When BaYIn2 (P4/mmm, no. 123) is calculated with DFT (PBEsol), the frequency of the lowest Γ-point optical mode (negative values denote imaginary frequencies) is 70.56 cm-1.
We ran GAM on Ca2RuAg3O6 (C2/m, no. 12) (remark: not the ground state) and found that its calculated widest band gap in the vicinity of the Fermi level is 0.251 eV and its calculated ε(lowest unoccupied) − ε(highest occupied) is 0.251 eV.
We ran M05-2X on ZnAs2F12 (P-1, no. 2) and found that its calculated widest band gap in the vicinity of the Fermi level is 10.59 eV and its calculated ε(lowest unoccupied) − ε(highest occupied) is 10.59 eV.
We ran DFT (r2SCAN) on a neutral oxygen interstitial in Al3PSb2 (Pm, no. 6) (simulation box of 48 atoms) and found that its max. displacement of host atoms is 0.404 Å.